Within LDA on r2SCAN+rVV10 geometries, a short-circuited TiN(111)/Hf0.5Zr0.5O2(001)/TiN(111) capacitor with a polar Pca2_1 film and Ti-terminated electrodes (8 cation planes thick, ordered alloy, rock-salt TiN strained to fit the film, abrupt single-domain model, polarization counted from cubic fluorite, with Ti in place of all the outermost cations at its top interface, polarized toward the top interface) (remark: not checked against measurements; sensitive to spin; electrons in the film probably pin an interface's barrier; the film became distorted at an interface; the reference film became distorted at an interface) is found to have a top-interface n-type SBH change from its stoichiometric value of 0.29 eV.
a short-circuited metal-insulator-metal stack (metal: Pt(111), insulator: wurtzite AlN(0001)) (8 cation planes thick, fcc Pt strained to fit the film, single domain, with 1/3 F added for each outermost cation at its top interface, polarized away from the top interface) was studied in PBEsol on r2SCAN+rVV10 geometries (remark: not checked against measurements; an interface reacted; an electrode reconstructed in the reference capacitor), where its top-interface n-type SBH change from its stoichiometric value equals -0.39 eV.